Simulation summary

LAK with a full core hole on r²SCAN geometries gives an O atom (neighbours In at 2.18 Å (which has 5 O), In at 2.26 Å (6 O), In at 2.28 Å (6 O), In at 2.32 Å (5 O); 2.53 Å from the defect) at an O vacancy (charge +2; the missing O was bonded to 4 In; nearest metals In at 2.3 Å, In at 2.4 Å, In at 2.6 Å, In at 2.7 Å and Ga at 3.3 Å) in amorphous indium gallium zinc oxide with an atomic ratio of In:Ga:Zn = 3:2:1 (1 eV broadening, energy scale calibrated to ZnO's measured peak) (remark: not checked against measurements; a learned potential made the glass; the structure isn't a minimum in HSE06) an oxygen K-edge photoabsorption cross section at peak 1 of 4 of 0.89 Mb, a X-ray absorption cross-section σ at the 2nd of 4 O K-edge peaks of 0.55 Mb, an O K-edge XANES peak cross-section (peak 3 of 4) of 0.78 Mb and a σ_abs at the 4th of 4 O K-edge maxima of 0.44 Mb.

B2GP-PLYP-D3(BJ)//ωB97X-D3(BJ) predicts that the gas-phase dissociative ionization e⁻ + YH(tBu)2 → YH(tBu)⁺ + tBu + 2 e⁻ (remark: not checked against measurements) has a reaction threshold energy from thermochemistry at 0 K of 7.91 eV.

PW6B95-D3(BJ)//ωB97X-D3(BJ) predicts that the initial complex of SiF2(CH3)2 with Al(CH3)3 on the gas-phase ligand-exchange pathway to SiF(CH3)3 + Al(CH3)2F (singlet) (remark: not checked against measurements) has a ΔH(298 K) relative to separated reactants of -41.9 kJ/mol.

r²SCAN on r²SCAN+rVV10 geometries predicts that the reaction In-O + HCl → In-Cl + H-O of one molecule with one In-O bond in In2O3 with an amorphous structure (at one 2.02 Å bond picked for a low product, with the attacked In bonded to 5 O, and the leaving O to 3 In at angles of 91° and 119° to the bond) (remark: the same calculation in r2SCAN+rVV10 missed its lab check on reaction energies; a learned potential made the glass; other bonds change too; the search is unsure in glasses with a metal; the molecule falls apart with no barrier; the attacked bond doesn't fully break) has an energy of the product minus that of the free molecule plus the empty glass of -0.26 eV.

r²SCAN ΔSCF predicts that a hydroxyl's O at interstitial H (charge -1; with two electrons trapped on metals) in Ga-Zn-O in the amorphous phase (Ga:Zn at. ratio 1:1) (remark: a learned potential made the glass; without the cell's charged background, about 0.2 eV higher per unit of positive charge; some sites may ionize in a larger cell; most sites include a lasting rearrangement of the glass) has a mean O 1s core-level binding-energy shift over 33 sites (relative to the O mean in the defect-free film) of 0.82 eV, a shift in O 1s core-electron binding energy (ΔCEBE) from the O average of the film without defects, minimum of 33 sites of 0.03 eV, an O 1s chemical shift with respect to the average O 1s binding energy in the defect-free film, highest of 33 sites of 1.65 eV, an O 1s core-level binding energy shift relative to the O average in the defect-free film, averaged over the 12 sites bonded to 1 Ga and 1 Zn of 0.89 eV, an O 1s core-level binding energy shift relative to the O average in the defect-free film, averaged over the 8 sites bonded to 1 Ga and 2 Zn of 0.99 eV and a ΔEB(O 1s) relative to the O average in the defect-free film (mean of the 6 sites coordinated to 2 Zn) of 0.58 eV.

DFT-LDA gives Ba-alloyed SrTiO3 perovskite with 4 Ba on the Sr sublattice per 8 formula units (one quasi-random cell, (111) film clamped to the lattice of SrRuO3, space group Cc) (remark: not checked against measurements; for one orientation of the dopants) a theoretical Eg of 1.88 eV.

TASK predicts that interstitial H near the interface of SiO2 on relaxed Si0.75Ge0.25(001) (8.6 Å into the Si0.75Ge0.25 from interface 1, bonded to 2 Si at charge +1, bonded to 1 Si at charge -1) (remark: one site in one model; its depth differs with its charge; the same calculation in HSE06 missed its lab check) has an effective correlation energy U (negative for negative-U behavior), charge state 0 of -0.37 eV.

HISS gives an extra carbon atom in an interstitial position near the SiO2/SiC(1-100) boundary (4H polytype) (0.9 Å into the 4H-SiC from interface 1, bonded to 3 C at charge +2, bonded to 3 C + 1 Si at charge -2, Fermi level at the VBM of 4H-SiC, against graphite) (remark: one site in one model; includes a wider rearrangement of the stack; the defect moves or rebonds away from this site; not checked against measurements) a defect formation energy in charge state +1 of 1.72 eV, a defect formation energy in charge state 0 of 3.73 eV, a defect formation energy in charge state -1 of 7.01 eV and a defect formation energy in charge state -2 of 10.89 eV.

rev-vdW-DF2 predicts that the surface reaction Al(C2H5)2F_ads → Al(C2H5)F_ads + C2H5_ads on Ni2Al3(10-11), Al termination (remark: this method missed its lab check) has a forward activation barrier from the adsorbed reactant of 0.28 eV and an apparent activation energy relative to the gas-phase reactant of -1.61 eV.

DD-PBE0 on HSE06 geometries predicts that an O monovacancy neighboring a W dopant on a Hf site in ordered Hf0.5Zr0.5O2 (space group Pc) (polar orthorhombic phase, Hf and Zr in alternate (001) planes, charge -1, spin 1/2, on the O site with 1 Hf and 2 Zr at a mean 2.11 Å, about C1 symmetry, nucleus: O with 1 Hf at 2.06 Å, 1 W at 2.06 Å and 1 Zr at 2.26 Å, 2.06 Å from the atom with the most spin) (remark: this charge is never the stable one; the ground state is unsure) has a ¹⁷O isotropic hyperfine coupling constant of -2.15 MHz, a ¹⁷O dipolar hyperfine coupling T (A∥ = a_iso + 2T) of -6.76 MHz and a spin density integrated over the atom's Voronoi cell of 0.059 electrons.

r²SCAN with HSE06 band edges gives a Fe dopant on a Pb site in lead zirconate (PbZrO3) (space group Pbam) (on the 4g site with 4 O neighbours at a mean 2.50 Å) (remark: less sure for a partly filled d or f shell; the carriers may be the host's own; a charge may not be stable; the host's gap is unsure; this method missed its lab check) an ε(3+/2+) − Ev of 0.32 eV and an Ec − ε(3+/2+) of 3.54 eV.

rev-vdW-DF2 gives CHCHCHCHCHCH adsorbed on Pt(111) (remark: this method missed its lab check) an E_f (vs. CH4(g), H2(g)) of 5.30 eV.

r²SCAN+rVV10 gives the band of the rock of PH2 bonded to Ge (one mode per cell) at the reacting site after the step PH3(g) → PH2* + H* (at two bonded surface atoms (bare Ge and bare Ge)) on Si(110) covered with hydrogen except at the reacting site (1.3 nm² cell) (remark: the product may have lower forms) a harmonic normal-mode frequency of 681 cm⁻¹ and an ω_harm (D in place of H) of 491 cm⁻¹.

HSE gives Ge on Hf's site near the interface of monoclinic HfO2(001) on amorphous SiO2 (0.5 Å into the monoclinic HfO2 from interface 2, at a site bonded to 7 O) (remark: one site in one model) a total spin magnetic moment (q = -2) of 0.00 Bohr magnetons, a d(Ge–O), shortest bond of the Ge atom, q = -2 of 1.790 Å and a net atomic charge on the Ge atom from IAO population analysis, charge state -2 of 0.91 e.

PBEsol on HSE06 geometries gives Ca on Al's site next to Hf on Al's site in α-Al2O3 (space group R-3c) (charge +1, spin 1/2, about C1 symmetry, nucleus: Ca with 6 O at 2.06 to 2.41 Å, part of the defect, 4.07 Å from the atom with the most spin) (remark: the isotropic part lacks core polarization) an A_iso(⁴³Ca) of -5.02 MHz and an anisotropic ⁴³Ca hyperfine constant b (A∥ = a + 2b) of -4.20 MHz.

r²SCAN+rVV10//rev-vdW-DF2 gives the reaction RuCp2* + O* → Ru(cyclo[CCHCHCHCH])(Cp)* + OH* on Ru(0001) precovered with 10.1 O per nm² (1.59 nm² cell) (remark: the same calculation in rev-vdW-DF2 missed its lab check on clean surfaces' barriers; the barrier may be too high, as the path starts above the reactants' lowest state) a barrier height from the separately adsorbed reactants of 1.47 eV.

HSE06 on r²SCAN geometries predicts that bulk Ge (Fd-3m) containing Mg_Ge defects at a site fraction of 1.56% (6.8×10²⁰ cm⁻³) (periodic array of neutral dopants, at the undoped r2SCAN lattice, no spin-orbit coupling, conduction band edge taken at L) (remark: this method missed its lab check) has a rigid-band blue shift of the absorption edge of the undoped host at the same hole density of 0.883 eV, a rigid-band optical mass of the undoped host at the same hole density of 0.318 mₑ and a bare plasma frequency ωp of the pristine host under rigid-band p-type doping to the same carrier density of 2.44 eV.

rev-vdW-DF2 predicts that the reaction H2* → 2 H* on Co/Si-terminated CoSi(100) precovered with 8.5 Cl per nm² (1.17 nm² cell) (remark: the surface itself rearranges) has a d(H–H) at the saddle point for the bond being cleaved of 1.20 Å, a ν‡ (magnitude of the imaginary frequency, fixed slab) of 660 cm⁻¹, a net QTAIM charge on the adsorbate in the transition state of -0.10 e and an E_ZPE(TS) − E_ZPE(IS) of -0.08 eV.

LAK ΔSCF on r²SCAN geometries predicts that an In atom (with a share of the trapped electrons; neighbours O at 2.16, 2.17 and 2.21 Å; nearest metal Zn at 2.77 Å; 1.7 Å from the defect) at an O vacancy (charge 0; the missing O was bonded to 2 In and 2 Zn; nearest metals In at 1.7 Å, Zn at 1.9 Å, Zn at 2.1 Å, In at 2.9 Å and Zn at 3.2 Å) in In-Zn-O in the amorphous phase (In:Zn at. ratio 1:5) (remark: not checked against measurements; a learned potential made the glass; it may ionize in a larger cell) has an In 3d core-level binding energy shift relative to the In average in the defect-free film of -0.35 eV.

PBEsol ΔSCF on r²SCAN geometries predicts that a Sr dopant on a Zr site neighboring a Nb dopant on a Zr site in baddeleyite (zirconia) (charge -1, atom: Nb with 7 O at 1.84 to 2.26 Å, part of the defect) (remark: such values missed their lab check, which had only other elements) has a Nb 3d core-level binding energy shift relative to substitutional Nb on the Zr site in charge state +1 of -0.49 eV.

PBE0-D3(BJ) on r²SCAN+rVV10 geometries predicts that one triplet O2 molecule in Y2Si2O7 with an amorphous structure (at one cell's bottleneck, in a ring of 2 Y, 3 Si and 5 O atoms, centred 1.61 Å from the nearest atom of the undisturbed glass, closest contact O to O 2.32 Å) (remark: not checked against measurements; a learned potential made the glass; bonds of the glass change; the search can miss sites where the gas takes an electron or reacts; a lower path may be missing) has an Ea for permeation (highest transition state on the easiest route through the glass vs. the free gas) of 3.43 eV and an activation energy for diffusion, from the most stable site to the top of the easiest path through the glass of 3.21 eV.

binary-encounter-Bethe (BEB) theory on G0W0 levels//ωB97X-D3(BJ) predicts that gaseous Te(SiH3) (name: (silyl)tellurium) (remark: not checked against measurements) has an ionization rate constant Kiz for Maxwellian electrons at Te = 2 eV of 7.4e-16 m³/s, an ionization rate constant Kiz for Maxwellian electrons at Te = 3 eV of 4.7e-15 m³/s, an ionization rate constant Kiz for Maxwellian electrons at Te = 5 eV of 2.4e-14 m³/s and an ionization rate constant Kiz for Maxwellian electrons at Te = 10 eV of 9.9e-14 m³/s.

PBEsol on rescaled r²SCAN geometries predicts that a freestanding 1.27-nm-thick (110)-oriented thin film of zirconium trialuminide (Al3Zr) (space group I4/mmm) (D023 structure, 9 atomic layers, both faces Al-terminated, 300 K, current along [1-10]) (remark: not checked against measurements) has a width-normalized ballistic conductance of 4.19 G₀/nm, a conductance per unit cross-section in the ballistic limit of 0.256 ×10¹⁵ S/m², a ballistic conductance per unit area relative to bulk of 0.589 and a fraction of bulk conductivity at the same constant scattering time of 0.336.

DD-PBE0 on HSE06 geometries predicts that Cu on Zn's site next to interstitial Li in wurtzite ZnO (space group P63mc) (charge +1, spin 1/2, about C1 symmetry, nucleus: O with 4 Zn at 1.96 to 1.98 Å, 4.79 Å from the atom with the most spin) has a ¹⁷O isotropic hyperfine coupling constant of -1.17 MHz, a ¹⁷O dipolar hyperfine coupling T (A∥ = a_iso + 2T) of -0.60 MHz, a ¹⁷O nuclear quadrupole coupling e²Qq/h of 0.17 MHz and a spin density integrated over the atom's Voronoi cell of 0.003 electrons.

optB88-vdW//rev-vdW-DF2 gives CH3CH(CH3)OH on CH2CHCH2/Rh(111) at a precoverage of 3.0 CH2CHCH2/nm² (1.01 nm² cell) (remark: the same calculation in rev-vdW-DF2 missed its lab check on clean surfaces) a ΔE_ads (negative for stable adsorption) of -0.79 eV.

RPBE on r²SCAN geometries gives vacancy-mediated migration of Nb in vanadium aluminum carbide (V2AlC) (space group P6_3/mmc) (on Al's site, paired with a vacancy of Al) (remark: the same calculation in r2SCAN missed its lab check; diffusion in real samples may be far faster) an equilibrium-vacancy diffusion activation energy with μ_Al set to bulk Al of 3.73 eV.

HSE gives an O interstitial in ordered GeSe0.75S0.25 (space group P-1) (an ordered alloy) (remark: a further charge may be stable; a lower state may be missing; this method missed its lab check) a highest stable charge state of 0.00 e and a lowest stable charge state of -2 e.

rev-vdW-DF2 predicts that CH3CHCH* → CH3CCH* + H* on the Ni/Si-terminated NiSi(010) surface (lattice parameters b < a < c) (remark: this method missed its lab check) has a forward activation barrier from the adsorbed reactant of 0.68 eV.

r²SCAN predicts that a Zn atom (bonded to 3 O; 3.00 Å from the defect) at interstitial H (charge +1; as a hydroxyl; nearest metals Ga at 2.4 Å, Ga at 2.4 Å, Ga at 2.4 Å, Ga at 2.5 Å and Ga at 2.9 Å) in Ga-Zn-O in the amorphous phase (Ga:Zn at. ratio 5:1) (remark: such values missed their lab check; a learned potential made the glass) has a nuclear quadrupole coupling constant C_Q of ⁶⁷Zn of 44.9 MHz and an asymmetry ηQ of the quadrupole coupling tensor of 0.20.

r²SCAN with HSE06 band edges gives a Gd dopant on an Al site in YAG (YAG) (space group Ia-3d) (on the 16a site with 6 O neighbours at a mean 1.92 Å, with the pure elements as reservoirs) (remark: the guest's 4f shell is frozen; not checked against measurements) an E_form (EF at midgap) of 0.61 eV and an equilibrium charge state for a mid-gap Fermi level of 0.00 e.

GGA-PBEsol gives AlN:B,Lu (16.7 and 16.7 cat%, respectively), layered hexagonal structure with the layers fixed flat (stress-free, one quasi-random Al32B8Lu8N48 cell) (remark: not checked against measurements) a relative energy (wurtzite phase = 0) of 208.3 meV per formula unit.

r²SCAN+rVV10 predicts that the band of the rock of CH3 bonded to C (mixed with the twist of CH2 bonded to C and Ga; bend of OH bonded to Ga and Hf; 4 modes per cell) at the reacting site after the step O-H* + GaEt3 → O-GaEt2* + C2H6 on hydroxylated monoclinic HfO2(-111) with terminal and bridging OH densities of 2.3 and 2.3 nm⁻² respectively (1.3 nm² cell) (remark: such values missed their lab check in r2SCAN+rVV10; the product may have lower forms) has a harmonic vibrational frequency (intensity-weighted average) of 952 cm⁻¹ and an ω_harm (D in place of H) of 705 cm⁻¹.